Computed values

When an N vacancy with added O near the interface of Si3N4 on the polar faces of GaN (1.5 Å into the amorphous Si3N4 from interface 1, the Ga face, (0001), of GaN against Si3N4) is calculated with HISS (remark: one site in one model; the defect moves or rebonds away from this site; not checked against measurements), the passivation reaction energy (negative if exothermic) exchanging atoms with O2 molecules (Fermi level at mid-gap of GaN) is -5.41 eV and the passivation reaction energy (negative if exothermic) from H2O, releasing H2 (Fermi level at mid-gap of GaN) is -2.65 eV.